{"compound": "hafnium(IV) oxide (HfO2)", "space_group": "Pca21, orthorhombic", "system": "He_i diffusion, polar orthorhombic, charge state 0", "method": "HSE", "migration barrier along [0 0 1] [eV]": 1.41}